Formula  Theory  Remark  Result
bare monoclinic ZrO2(-111)  HSE06//r2SCAN+rVV10  a thin slab's edges, which may be those of its other face  VBM energy with respect to the vacuum level -7.54 eV; absolute CBM position (vacuum level at 0) -2.34 eV
free-standing monolayer 1T-ZrSe2  rev-vdW-DF2  such values missed their lab check  absolute VBM energy (vacuum level = 0) -5.76 eV
amorphous SiO2 with 4.1 OH per nm²  r2SCAN+rVV10  one small patch, and a learned potential made the glass; the surface is metastable, as it has a lower form; a thin slab's edges, which may be those of its other face  VBM energy with respect to the vacuum level -8.15 eV; absolute CBM position (vacuum level at 0) -1.93 eV
bare InP(110)  r2SCAN+rVV10  a thin slab's edges, which may be those of its other face  valence band maximum relative to the vacuum level -5.41 eV; conduction band minimum relative to the vacuum level -4.07 eV
bare Si0.5Ge0.5(100), with buckled dimers (p(2×2))  HSE06//r2SCAN+rVV10  one random arrangement of the alloy; a thin slab's edges, which may be those of its other face  VBM energy with respect to the vacuum level -5.41 eV; absolute CBM position (vacuum level at 0) -4.60 eV
bare Si(100), with buckled dimers (p(2×2))  r2SCAN+rVV10  a thin slab's edges, which may be those of its other face  VBM energy with respect to the vacuum level -5.32 eV; absolute CBM position (vacuum level at 0) -4.99 eV
monolayer MoTe2  r2SCAN+rVV10  a thin slab's edges, which may be those of its other face  valence band maximum relative to the vacuum level -5.07 eV; conduction band minimum relative to the vacuum level -3.90 eV
GaN(0001), with three Cl for every four top Ga atoms  r2SCAN+rVV10  the slab has an unscreened polarization field; a thin slab's edges, which may be those of its other face  VBM energy with respect to the vacuum level -7.87 eV; absolute CBM position (vacuum level at 0) -5.23 eV
free-standing monolayer WS2 (2H) under 4% biaxial tension  r2SCAN+rVV10 with spin–orbit coupling  such values missed their lab check  absolute VBM energy (vacuum level = 0) -5.67 eV
bare Ge(100), with buckled dimers (p(2×2))  r2SCAN+rVV10  a thin slab's edges, which may be those of its other face  VBM energy with respect to the vacuum level -4.95 eV; absolute CBM position (vacuum level at 0) -4.65 eV
free-standing monolayer SnSe (puckered)  rev-vdW-DF2  such values missed their lab check  absolute VBM energy (vacuum level = 0) -4.53 eV
free-standing monolayer SnO  r2SCAN+rVV10 with spin–orbit coupling  such values missed their lab check  absolute VBM energy (vacuum level = 0) -5.86 eV
free-standing monolayer WSe2 (2H) under 2% biaxial tension  r2SCAN+rVV10 with spin–orbit coupling  such values missed their lab check  absolute VBM energy (vacuum level = 0) -5.17 eV
bare anatase TiO2(001)  HSE06//r2SCAN+rVV10  the real surface's reconstruction is left out; a thin slab's edges, which may be those of its other face  VBM energy with respect to the vacuum level -7.50 eV; absolute CBM position (vacuum level at 0) -3.97 eV
β-Si3N4(0001) with 6.0 OH and 6.0 NH per nm²  HSE06//r2SCAN+rVV10  the surface is metastable, as it has a lower form; a thin slab's edges, which may be those of its other face  VBM energy with respect to the vacuum level -7.24 eV
4H-SiC(0001), with one H on each top Si atom  HSE06+D3(BJ)//r2SCAN+rVV10  a thin slab's edges, which may be those of its other face  valence band maximum relative to the vacuum level -6.49 eV; conduction band minimum relative to the vacuum level -3.07 eV
free-standing monolayer 1T-PtS2  HSE06  such values missed their lab check  absolute VBM energy (vacuum level = 0) -7.02 eV
free-standing monolayer MoSi2N4  rev-vdW-DF2  such values missed their lab check  absolute VBM energy (vacuum level = 0) -5.58 eV
bare GaAs(110)  r2SCAN+rVV10  a thin slab's edges, which may be those of its other face  valence band maximum relative to the vacuum level -5.17 eV; conduction band minimum relative to the vacuum level -4.16 eV
free-standing monolayer MoS2 (2H) under 4% biaxial tension  r2SCAN+rVV10  such values missed their lab check  absolute VBM energy (vacuum level = 0) -5.90 eV
amorphous InGaZnO4 with 6.9 OH per nm²  r2SCAN+rVV10  one small patch, and a learned potential made the glass; the surface is metastable, as it has a lower form; a thin slab's edges, which may be those of its other face  VBM energy with respect to the vacuum level -5.87 eV; absolute CBM position (vacuum level at 0) -3.97 eV
hydroxylated rutile SnO2(110), with 4.7 terminal OH and 4.7 bridging OH per nm²  r2SCAN+rVV10  a thin slab's edges, which may be those of its other face  VBM energy with respect to the vacuum level -7.49 eV; absolute CBM position (vacuum level at 0) -5.20 eV
free-standing monolayer GaS  dielectric-dependent range-separated hybrid r2SCAN  such values missed their lab check  absolute VBM energy (vacuum level = 0) -7.34 eV
free-standing monolayer 2H-WTe2  rev-vdW-DF2  such values missed their lab check  absolute VBM energy (vacuum level = 0) -4.90 eV